First-principles data

We ran PET-OMAD-S (machine-learned potential) on ordered BaZr0.5Ti0.5O3 [P4mm, No. 99] and found that its frequency of the lowest Γ-point optical mode (negative values denote imaginary frequencies) is 84.95 cm^-1.

We ran rVV10 on YBr [P-3m1] (on the lattice of YI) and found that its frequency of the lowest Γ-point optical mode (negative values denote imaginary frequencies) is 27.87 cm^-1.

We ran GGA-PBE on TiSi2O6 [C222, No. 21] (-0.8% [010] uniaxial strain) and found that its frequency of the lowest Γ-point optical mode (negative values denote imaginary frequencies) is -50.92 cm^-1 and its average ε∞ is 2.757.

We ran GGA-PBEsol on KMgAs [P4/nmm, No. 129] (with the lattice vectors of KMgSb) and found that its frequency of the lowest Γ-point optical mode (negative values denote imaginary frequencies) is 75.59 cm^-1.

When Hf2Si2SeS [P4mm] (+1.5% uniaxial strain along [001]) is calculated with SCAN, the frequency of the lowest Γ-point optical mode (negative values denote imaginary frequencies) is 92.40 cm^-1.

When CaMgW2Se8 [I-4] is calculated with PET-OMAD-S (machine-learned potential), the frequency of the lowest Γ-point optical mode (negative values denote imaginary frequencies) is 16.65 cm^-1.

We ran GGA-PBEsol on an isolated sheet of CrCl3 and found that its frequency of the lowest Γ-point optical mode (negative values denote imaginary frequencies) is 106.9 cm^-1.

When Ga2CS [P3m1] is calculated with PET-OMat-S (machine-learned potential), the frequency of the lowest Γ-point optical mode (negative values denote imaginary frequencies) is 98.71 cm^-1.

When V2WTi [Fm-3m, No. 225] is calculated with PET-OMat-S (machine-learned potential), the frequency of the lowest Γ-point optical mode (negative values denote imaginary frequencies) is 165.7 cm^-1.

When LiCrAsBr [P3m1] is calculated with revPBE, the frequency of the lowest Γ-point optical mode (negative values denote imaginary frequencies) is 81.94 cm^-1.

We ran PET-OMat-S (machine-learned potential) on Pt3Ni3Sn2 [P-4m2, No. 115] and found that its frequency of the lowest Γ-point optical mode (negative values denote imaginary frequencies) is 64.19 cm^-1.

We ran GGA-PBE on LiGaTe2 [R3m, No. 160] and found that its frequency of the lowest Γ-point optical mode (negative values denote imaginary frequencies) is 37.55 cm^-1.

When CuPt-ordered In0.5Ga0.5P [R3m, No. 160] (-0.75% biaxial strain parallel to (0001)) is calculated with GFN1-xTB (tight binding), the frequency of the lowest Γ-point optical mode (negative values denote imaginary frequencies) is 53.01 cm^-1.

When SiGe [P3m1] (at 4 GPa) is calculated with MACE-MPA-0 (machine-learned potential), the frequency of the lowest Γ-point optical mode (negative values denote imaginary frequencies) is 60.74 cm^-1.

We ran GGA-PBEsol on α-MoB2 and found that its frequency of the lowest Γ-point optical mode (negative values denote imaginary frequencies) is 301.2 cm^-1.

When rock-salt LiCl [Fm-3m, No. 225] (+1% [111] uniaxial strain) is calculated with GGA-PBE, the frequency of the lowest Γ-point optical mode (negative values denote imaginary frequencies) is 172.2 cm^-1.

When MgAg2SiS4 [Pmn21, No. 31] is calculated with PET-OMat-S (machine-learned potential), the frequency of the lowest Γ-point optical mode (negative values denote imaginary frequencies) is 36.37 cm^-1.

We ran MACE-MPA-0 (machine-learned potential) on Ag3Cu3Sn2 [Pmm2, No. 25] and found that its frequency of the lowest Γ-point optical mode (negative values denote imaginary frequencies) is 38.73 cm^-1.

When RuNiAl2 [P4/mmm, No. 123] (uniaxial strain ∥ [001]: +1.6%, transverse dimensions constant) is calculated with PET-OMat-S (machine-learned potential), the frequency of the lowest Γ-point optical mode (negative values denote imaginary frequencies) is 156.0 cm^-1.

When HfTaFe4 [P63mc] is calculated with PET-OMat-S (machine-learned potential), the frequency of the lowest Γ-point optical mode (negative values denote imaginary frequencies) is 64.50 cm^-1.

When WTiSi2 [P-6m2, No. 187] is calculated with LDA, the frequency of the lowest Γ-point optical mode (negative values denote imaginary frequencies) is 162.0 cm^-1.

We ran optB88-vdW on GaP [Fmm2, No. 42] and found that its frequency of the lowest Γ-point optical mode (negative values denote imaginary frequencies) is -167.2 cm^-1.

We ran MACE-MPA-0 (machine-learned potential) on Ta4Cr2N3 [C2/m] and found that its frequency of the lowest Γ-point optical mode (negative values denote imaginary frequencies) is 81.27 cm^-1.

When Ba2TiTaO6 [P4/mmm] (+1.12% shear strain between [100] and [001]) is calculated with GGA-PBE, the frequency of the lowest Γ-point optical mode (negative values denote imaginary frequencies) is 94.05 cm^-1.